Simulation summary

The reaction MoF6 → MoF5* + F* (opening one of the surface's Si-N bonds) on β-Si3N4(0001) with 6.0 OH and 6.0 NH per nm² (1.50 nm² cell, gas at 10 Pa) was studied in transition-state theory on r²SCAN+rVV10 (remark: this method missed its lab check on sticking probabilities; a lower path may exist; includes a surface proton's move; other bonds change too; the slab has a lower form; with estimated vibrations), where its log10 of the forward prefactor in s⁻¹ at 250 °C, with the adsorbed state as the initial state equals 13.2 and its log10 k_fwd (k_fwd in s⁻¹, adsorbed reactant) at 250 °C equals -13.7.

The reaction O-H* + WCl5 → O-WCl4* + HCl at a full inhibitor layer of acetic acid (bound by AcOH + OH* → C2H3O2* + H2O; 3.4 per nm²) on amorphous SiO2 with 4.1 OH per nm² (1.45 nm² cell, gas at 10 Pa) was studied in transition-state theory on r²SCAN+rVV10 (remark: not checked against measurements; one patch of a glass that a learned potential made; the slab has a lower form; with estimated vibrations), where its log10 of the forward prefactor in s⁻¹ at 400 °C, with the adsorbed state as the initial state equals 13.2 and its log10 k_fwd (k_fwd in s⁻¹, adsorbed reactant) at 400 °C equals -6.6.

The reaction [C6H17N2Si]* + HfI4 → I* + [C6H17N2Si]HfI3* at a full inhibitor layer of bis(dimethylamino)dimethylsilane (bound by SiMe2(NMe2)2 → SiC6H17N2* + ½ H2; 1.9 per nm²) on bare Ru(0001) (1.57 nm² cell, gas at 10 Pa) was studied in transition-state theory on r²SCAN+rVV10 (remark: not checked against measurements; a higher saddle may lie on the way; an unconfirmed saddle; with estimated vibrations), where its log10 of the forward prefactor in s⁻¹ at 250 °C, with the adsorbed state as the initial state equals 12.4 and its log10 k_fwd (k_fwd in s⁻¹, adsorbed reactant) at 250 °C equals 7.5.

The reaction Hf(NEtMe)4 → Hf(NEtMe)3* + NEtMe* (Hf(NEtMe)4 = tetrakis(ethylmethylamido)hafnium) at a full inhibitor layer of pyridine (bound by pyridine → C5H4N* + ½ H2; 4.7 per nm²) on bare (110) face of tungsten (supercell area 1.48 nm², p_gas = 10 Pa) was studied in transition-state theory on r²SCAN+rVV10 (remark: not checked against measurements; from a constrained structure, not a true saddle; the inhibitors move aside, over an unknown barrier; with estimated vibrations), where its log10 of the forward prefactor in s⁻¹ at 250 °C, with the adsorbed state as the initial state equals 9.6 and its log10 k_fwd (k_fwd in s⁻¹, adsorbed reactant) at 250 °C equals -40.2.